Simulation summary

With transition-state theory on rev-vdW-DF2//r²SCAN+rVV10, we obtain for the reaction hexyne → C6H9* + H* (by C-H scission; hexyne = 3-hexyne) on clean Cu(111) (supercell area 0.88 nm², p<sub>gas</sub> = 10 Pa) (remark: this method missed its lab check on sticking probabilities) an Arrhenius activation energy E<sub>a</sub> with the adsorbed state as initial state, T = 250 °C of 1.06 eV, a log10(k/s⁻¹) from the adsorbed state at 250 °C of 3.4, a log10 of the back-reaction rate constant in s⁻¹ at 250 °C of 7.8 and a log10 of the reaction probability at 250 °C of -2.0.
With transition-state theory on rev-vdW-DF2//r²SCAN+rVV10, we obtain for the reaction [C4H7O]* + HfCl4 → Cl* + [C4H7O]HfCl3* at a full inhibitor layer of butanal (bound by butanal → C4H7O* + ½ H2; 6.1 per nm²), less one molecule per cell, on clean Co(0001) (supercell area 1.47 nm², p<sub>gas</sub> = 10 Pa) (remark: not checked against measurements; from a constrained structure, not a true saddle; the reference layer relaxed to a lower form; the top may be a constrained point on the way into the layer; with estimated vibrations) an Arrhenius activation energy E<sub>a</sub> with the adsorbed state as initial state, T = 250 °C of 0.81 eV, a log10(k/s⁻¹) from the adsorbed state at 250 °C of 4.6, a log10 of the back-reaction rate constant in s⁻¹ at 250 °C of -1.4 and a log10 of the site-normalised forward rate (s⁻¹) at 250 °C, reverse step neglected of -7.3.
With transition-state theory on r²SCAN+rVV10, we obtain for the reaction [C2H5O]* + HfCl4 → Cl* + [C2H5O]HfCl3 at a full inhibitor layer of ethanol (bound by EtOH + OH* → C2H5O* + H2O; 5.9 per nm²) on amorphous HfO2 with 6.7 OH per nm² (1.19 nm² cell, gas at 10 Pa) (remark: not checked against measurements; from a constrained structure, not a true saddle; one patch of a glass that a learned potential made; the top may be a constrained point on the way into the layer; with estimated vibrations) an Arrhenius activation energy E<sub>a</sub> with the adsorbed state as initial state, T = 250 °C of 0.48 eV, a base-10 logarithm of the Arrhenius A factor for reaction from the adsorbed precursor state in s⁻¹ at 250 °C of 12.1, a log10(k/s⁻¹) from the adsorbed state at 250 °C of 7.4 and a log10 of the reaction probability at 250 °C of -4.9.
With transition-state theory on optB88-vdW//r²SCAN+rVV10, we obtain for the reaction MoOF4 → MoF4* + O* at a full inhibitor layer of acetic acid (bound by AcOH → C2H3O2* + ½ H2; 7.4 per nm²), less one molecule per cell, on bare W(110) (1.48 nm² cell, gas at 10 Pa) (remark: not checked against measurements; the inhibitors move aside, over an unknown barrier; with estimated vibrations) an Arrhenius activation energy E<sub>a</sub> with the adsorbed state as initial state, T = 400 °C of 0.08 eV, a log10(k/s⁻¹) from the adsorbed state at 400 °C of 12.7, a log10 of the back-reaction rate constant in s⁻¹ at 400 °C of 9.7 and a log10 of the site-normalised forward rate (s⁻¹) at 400 °C, reverse step neglected of 4.2.